First-principles data

- NH3 adsorption complex on clean Ru(0001), coverage 0.99 per nm², intact: r2SCAN+rVV10 shortest N-Ru bond length between adsorbate and surface 2.20 Å, maximum adsorption-induced N–H bond length change 0.003 Å
- NH2 adsorbed on bare RuAl(110), coverage 1.00 per nm², intact: rev-vdW-DF2 shortest N-Ru bond length between adsorbate and surface 2.11 Å
- benzotriazole adsorbed on bare RuO2(110), coverage 0.85 per nm², intact: vdW-DF2 (remark: at best metastable, as a reacted form is lower in r2SCAN+rVV10) shortest N-Ru bond length between adsorbate and surface 2.28 Å